Computed values

With RPBE on rescaled r2SCAN geometries, we obtain for an excess chlorine atom in a-W4N (single cell, highest saddle of the easiest percolating path, local environment W(2.25), W(2.28), W(2.40), W(2.47) Å, no ZPE) (remark: not checked against measurements; a most stable site has a host atom moved to another place, and a lower one may have been missed; for H in metallic glasses such barriers are mostly above the measured ones; a learned potential made the glass) an activation energy for diffusion Q_d of 3.23 eV.